{"formula": "low-density amorphous InGaZnO4 (4.75 g/cm³)", "case": "O atom (of a hydroxyl; neighbours Ga at 1.81 Å (which has 4 O), Zn at 1.96 Å (4 O); H at 1.034 Å; 1.03 Å from the defect) at interstitial H (charge +1; as a hydroxyl; nearest metals Ga at 2.2 Å, Zn at 2.3 Å, Zn at 2.4 Å, In at 3.1 Å and Ga at 3.1 Å)", "xc": "LAK on r2SCAN geometries", "remark": "such values missed their lab check; a learned potential made the glass; includes a lasting rearrangement of the glass", "quadrupole coupling C_Q of ¹⁷O [MHz]": 4.95, "field-gradient asymmetry η": 0.30}